Simulation summary

1. Hf0.5Zr0.5O2, polar orthorhombic Pca21 structure, O sublattice 1.56% vacant with no charge compensation, biaxially strained (+2%) (111) film, single Hf16Zr16O63 SQS, coherent polarization reversal, O-crossing path through Pbcm (cation planes traversed): HSE06 on r2SCAN+rVV10 geometries calculated electronic band gap (at the transition state) 2.68 eV
2. rock salt Al0.75Sc0.25N with As on 4.17% of the anion sites, cell and ions relaxed to zero stress, single Al36Sc12N46As2 SQS cell: DFT-PBEsol (remark: the same calculation in HSE06 missed its lab check) calculated electronic band gap (counting any defect levels) 0.69 eV
3. Ca-Zr co-doped wurtzite GaN with 16.7% Ca and 16.7% Zr on the cation sites, (0001) growth plane, -2% biaxial strain, disorder represented by a single quasi-random Ga32Ca8Zr8N48 supercell: HSE06 on r2SCAN+rVV10 geometries (remark: this method missed its lab check) calculated electronic band gap (counting any defect levels) 2.56 eV
4. Y- and H-doped o-HfO2 (Pca2₁), Y on 3.12% of cation sites and H on 1.56% of anion sites, cell and ions relaxed to zero stress, single Hf31YO63H SQS cell: DFT-PBEsol (remark: not checked against measurements) calculated electronic band gap (counting any defect levels) 4.28 eV
5. AbbA BaC-stacked PtSSe/GaS heterobilayer with PtSSe on top, ordered Se-Pt-S from the bottom, stacking sequence read from the bottom up, capital letters denote anions, lattice-matched by strain: rev-vdW-DF2 with spin-orbit coupling (remark: not checked against measurements) calculated electronic band gap 1.34 eV
6. wurtzite AlN containing 8.33 at.% yttrium relative to total cations, (0001) thin film, in-plane biaxial strain -2%, one Al44Y4N48 quasirandom supercell, homogeneous ferroelectric switching along the path through the planar h-BN-like configuration: HSE06 on r2SCAN+rVV10 geometries calculated electronic band gap (at the transition state) 3.94 eV
7. polar Pca2₁ phase of HfO2 with 3.12 cat.% La and 3.12 cat.% V, cell and ions relaxed to zero stress, single Hf30LaVO64 SQS cell: DFT-PBEsol (remark: not checked against measurements) calculated electronic band gap (counting any defect levels) 1.61 eV
8. tetragonal (P42/nmc) ZrO2 with Pr on 12.5% of the cation sites and compensating vacancies on 3.12% of the O sites, stress-free, one quasi-random Zr28Pr4O62 cell: DFT (LDA) (remark: not checked against measurements; 4f levels left out) calculated electronic band gap (counting any defect levels) 3.86 eV
9. bilayer of α-In2Se3-type Al2Te3 (fourfold side down) in AbBcA CbBaC stacking, anion positions in capital letters, lowest atomic plane first: HSE06 on r2SCAN+rVV10 geometries (remark: not checked against measurements; rough, as the gap is nearly or fully closed) calculated electronic band gap 0.06 eV
10. polar orthorhombic (Pca21) HfO2 with Sc on 6.25% of the cation sites and compensating vacancies on 1.56% of the O sites, (111) film at -2% biaxial strain, one quasi-random Hf30Sc2O63 cell: DFT (LDA) (remark: not checked against measurements) calculated electronic band gap (counting any defect levels) 3.41 eV
11. SrZrO3 perovskite (2 Ta_Zr + 1 Sr vacancy per 8 f.u.), stress-free P1 structure, lowest-energy arrangement identified: DFT (LDA) (remark: not checked against measurements) calculated electronic band gap 3.40 eV
12. polar Pca2₁ phase of HfO2 with 6.25 cat.% Al and 3.12 cat.% W, stress-free, one Hf29Al2WO64 SQS, most favourable unconstrained ferroelectric reversal path identified in a cell of 32 f.u.: HSE06 on r2SCAN+rVV10 geometries calculated electronic band gap (at the transition state) 4.34 eV
13. a bilayer of H-MoSeTe (Se-Mo-Te from the bottom) on H-MoSeTe (Te-Mo-Se from the bottom) in AbA BcB stacking, sites lettered from the bottom, anions in capitals: optB86b-vdW (remark: not checked against measurements) calculated electronic band gap 0.63 eV
14. rutile TiO2 with 1 Lu_Ti and 1 H_i per 16-f.u. cell, stress-free P1 structure, lowest-energy arrangement identified: DD-PBE0 on r2SCAN+rVV10 geometries (remark: not checked against measurements; the rutile cell can't hold a distortion that may lower it; 4f levels left out) calculated electronic band gap 3.18 eV
15. polar orthorhombic (Pca21) Hf0.5Zr0.5O2 with Ba on 3.12% of the cation sites and compensating vacancies on 1.56% of the O sites, clamped to the polar phase's (001) plane at -2% biaxial strain, in its own lowest orientation, one quasi-random Zr16Hf15BaO63 cell: HSE06 on r2SCAN+rVV10 geometries (remark: not checked against measurements) calculated electronic band gap (counting any defect levels) 5.45 eV
16. wurtzite ZnO containing 8.33 at.% calcium relative to total cations, (0001) film, +1% biaxial strain, one Zn44Ca4O48 SQS, lowest-barrier unconstrained switching path found, 48 f.u.: HSE06 on r2SCAN+rVV10 geometries calculated electronic band gap (at the transition state) 2.80 eV
17. tetragonal (P42/nmc) HfO2 with Y on 6.25% of the cation sites and W on 3.12% of the cation sites, stress-free, one quasi-random Hf29Y2WO64 cell: DFT-PBEsol (remark: not checked against measurements; the tetragonal cell has distorted in this method) calculated electronic band gap (counting any defect levels) 2.85 eV
18. Mg-Si co-doped h-BN-like AlN (8.33% Mg, 8.33% Si of cation sites), constrained to be planar, in-plane lattice fixed to that of wurtzite (0001) at -3% biaxial strain, one Al40Mg4Si4N48 special quasirandom structure: HSE06 on r2SCAN+rVV10 geometries (remark: this method missed its lab check) calculated electronic band gap (counting any defect levels) 4.69 eV
19. tetragonal (P42/nmc) phase of ZrO2 doped with Al on 12.5% of cation sites, with 3.12% of the O sites vacant for charge compensation, epitaxial constraint: polar phase (111), biaxial strain -2%, orientation of lowest energy for this phase, 1 SQS, Zr28Al4O62: HSE06 on r2SCAN+rVV10 geometries (remark: not checked against measurements; the tetragonal cell is distorted, and is tetragonal only on average) calculated electronic band gap (counting any defect levels) 5.40 eV
20. Na-Y co-doped wurtzite ZnO with 4.17% Na and 4.17% Y on the cation sites, zero pressure, single Zn44Na2Y2O48 SQS realization, uniform (no nucleation or domain walls) switching through the layered hexagonal structure: HSE06 on r2SCAN+rVV10 geometries calculated electronic band gap (at the transition state) 2.68 eV
21. tetragonal (P42/nmc) ZrO2 with Ge on 6.25% of the cation sites and Ce on 6.25% of the cation sites, stress-free, one quasi-random Zr28Ge2Ce2O64 cell: hybrid DFT (HSE06) (remark: not checked against measurements) calculated electronic band gap (counting any defect levels) 4.20 eV
22. La- and H-doped o-Hf0.5Zr0.5O2 (Pca2₁), La on 3.12% of cation sites and H on 1.56% of anion sites, zero pressure, single Zr16Hf15LaO63H SQS realization, uniform (no nucleation or domain walls) switching through the tetragonal phase: HSE06 on r2SCAN+rVV10 geometries calculated electronic band gap (at the transition state) 5.71 eV
23. polar o-HfO2 (Pca21) with 12.5% Y on the cation sublattice in adjacent-site clusters and 3.12% compensating vacancies on the O sublattice, Hf28Y4O62 cell at zero stress, most favorable ferroelectric switching path found without constraints in 32 formula units: HSE06 on r2SCAN+rVV10 geometries calculated electronic band gap (at the transition state) 5.72 eV
24. Be-Hf co-doped h-BN-like GaN (8.33% Be, 8.33% Hf of cation sites), constrained to be planar, cell and ions relaxed to zero stress, single Ga40Be4Hf4N48 SQS cell: DFT (LDA) (remark: the same calculation in HSE06 missed its lab check) calculated electronic band gap (counting any defect levels) 1.64 eV
25. polar orthorhombic (Pca21) ZrO2 with Ta on 6.25% of the cation sites and N on 3.12% of the anion sites, stress-free, one quasi-random Zr30Ta2O62N2 cell, uniform polarization reversal with oxygen crossing the cation planes, through Pbcm: HSE06 on r2SCAN+rVV10 geometries calculated electronic band gap (at the transition state) 4.83 eV
26. wurtzite AlN with Mg on 16.7% of the cation sites and Ti on 16.7% of the cation sites, (0001) film at -2% biaxial strain, one quasi-random Al32Mg8Ti8N48 cell, lowest unconstrained path found for polarization reversal in 48 formula units: HSE06 on r2SCAN+rVV10 geometries calculated electronic band gap (at the transition state) 2.74 eV
27. tetragonal (P42/nmc) phase of Hf0.25Zr0.75O2 doped with Sr on 6.25% of cation sites, with 3.12% of the O sites vacant for charge compensation, cell and ions relaxed to zero stress, single Zr23Hf7Sr2O62 SQS cell: HSE06 on r2SCAN+rVV10 geometries (remark: not checked against measurements; the tetragonal cell is distorted, and is tetragonal only on average; nearer to cubic than to tetragonal) calculated electronic band gap (counting any defect levels) 5.61 eV
28. a (001) superlattice of anatase TiO2 and SiO2, 5 and 1 cation planes in turn, stress-free, space group I-4m2: DD-PBE0 on r2SCAN+rVV10 geometries (remark: not checked against measurements; functionals give different space groups) calculated electronic band gap 3.19 eV
29. NbOI2-type monolayer NbOI2, +4% uniaxial strain along the metal-oxygen chain axis, other axis clamped, relaxed from a polar start: DFT-PBEsol (remark: not checked against measurements) calculated electronic band gap 1.08 eV
30. antipolar orthorhombic (Pbca) Hf0.75Zr0.25O2 with Sc on 6.25% of the cation sites and compensating vacancies on 1.56% of the O sites, stress-free, one quasi-random Hf23Zr7Sc2O63 cell: DFT (LDA) (remark: not checked against measurements) calculated electronic band gap (counting any defect levels) 3.57 eV
31. Ca-Si co-doped h-BN-like Al0.67Sc0.33N (2.08% Ca, 2.08% Si of cation sites), constrained to be planar, cell and ions relaxed to zero stress, single Al30Sc16SiCaN48 SQS cell: DFT-PBEsol (remark: the same calculation in HSE06 missed its lab check) calculated electronic band gap (counting any defect levels) 1.58 eV
32. TiO2:Zn,Sb (rutile, 4 Zn_Ti + 8 Sb_Ti in 12 f.u.), energetically most favorable arrangement found, stress-free cell (P42/mnm): DD-PBE0 on r2SCAN+rVV10 geometries (remark: not checked against measurements) calculated electronic band gap 3.14 eV